{"formula": "ordinary oxygen site in the vicinity of the interface of amorphous HfO₂ on amorphous InGa₃Zn₂O₈", "case": "5.8 Å into the amorphous HfO2 from interface 1, total charge +1, reaction: O-H → H on another O, sought towards the channel's middle", "xc": "HISS + transition-state theory with a kT/h prefactor", "remark": "one path at one site in one model; an end point may not be fully relaxed; not checked against measurements", "common logarithm of the zero-point-corrected back-reaction rate in s⁻¹ at 125 °C": 10.3, "common logarithm of the zero-point-corrected back-reaction rate in s⁻¹ at 400 °C": 11.6}
{"formula": "Pca2₁ Hf₀.₅Zr₀.₅O₂ with 18.8% Ce on the cation sites", "case": "stress-free, one quasi-random Hf13Zr13Ce6O64 cell, uniform polarization reversal through the tetragonal structure", "xc": "PBEsol", "remark": "the same calculation in r2SCAN+rVV10 missed its lab check; real films switch at far lower fields", "forward-switching intrinsic E_c, from the steepest gradient of the energy–polarization path [MV/cm]": 6.2, "ideal coercive field from the steepest point of the switching energy profile, backward [MV/cm]": 5.5}